DFT results

Task: estimate the HSE06 result for a defect pair of vanadium replacing Si and Be replacing Si in 4H-SiC [P6<sub>3</sub>mc] (4H polytype, charge 0, spin 1/2, on the hexagonal site of Si and the quasi-cubic site of Si, about C1 symmetry, nucleus: Si with 4 C at 1.86 to 1.90 Å, 1.86 Å from the atom with the most spin, the 2nd highest in isotropic coupling's size of 3 such) (remark: the isotropic part lacks core polarization).
Answer: principal ²⁹Si hyperfine value (smallest in size) 24.1 MHz, principal ²⁹Si hyperfine value (middle in size) 25.0 MHz and principal ²⁹Si hyperfine value (largest in size) 26.8 MHz